{"compound": "Pb4SeBr6", "space_group": "Imm2", "method": "DFT (r2SCAN)", "net magnetization [Bohr magnetons per atom]": 0.00}
{"compound": "ZnSiF6", "space_group": "R-3", "method": "DFT-PBE", "net magnetization [Bohr magnetons per atom]": 0.00}
{"compound": "Bi2O2S", "space_group": "I4/mmm", "method": "HSE06+D3", "net magnetization [Bohr magnetons per atom]": 0.00}
{"compound": "Mn2PN4", "space_group": "Fd-3m", "method": "DFT (r2SCAN)", "net magnetization [Bohr magnetons per atom]": 0.72}
{"compound": "TlSmS2", "space_group": "R-3m", "method": "r2SCAN+rVV10", "remark": "4f moments left out", "net magnetization [Bohr magnetons per atom]": 0.00}
{"compound": "TlHg2CsAs2", "space_group": "P-3m1", "method": "r2SCAN+rVV10", "net magnetization [Bohr magnetons per atom]": 0.00}
{"compound": "Y2RbH6", "space_group": "I4/mmm", "method": "DFT-PBE", "net magnetization [Bohr magnetons per atom]": 0.00}
{"compound": "CoNiGa2", "space_group": "P4/mmm", "method": "DFT (r2SCAN)", "net magnetization [Bohr magnetons per atom]": 0.21}
{"compound": "CrMnAsO6", "space_group": "P-42_1m", "method": "PBE+U", "net magnetization [Bohr magnetons per atom]": 0.67}
{"compound": "PbPdLa", "space_group": "P-62m", "method": "DFT-PBE", "net magnetization [Bohr magnetons per atom]": 0.00}
{"compound": "Ni2Sr2NaN3", "space_group": "I4/mmm", "method": "DFT (r2SCAN)", "net magnetization [Bohr magnetons per atom]": 0.00}
{"compound": "Zr2Ir2Sn", "space_group": "P4/mbm", "method": "DFT-PBE", "net magnetization [Bohr magnetons per atom]": 0.00}
{"compound": "Nb2AuCs2Cl5", "space_group": "I4/mmm", "method": "r2SCAN+rVV10", "net magnetization [Bohr magnetons per atom]": 0.00}
{"compound": "novgorodovaite (Ca2(C2O4)Cl2·2H2O)", "method": "r2SCAN+rVV10", "net magnetization [Bohr magnetons per atom]": 0.00}
{"compound": "Zn17La2", "space_group": "R-3m", "method": "DFT-PBE", "net magnetization [Bohr magnetons per atom]": 0.00}
{"compound": "CdAgBS3", "space_group": "C222_1", "method": "r2SCANh", "net magnetization [Bohr magnetons per atom]": 0.00}